Calculated properties

## W2SnMoS6Se2, two-dimensional structure
r2SCAN results
computed electronic band gap: 0.00 eV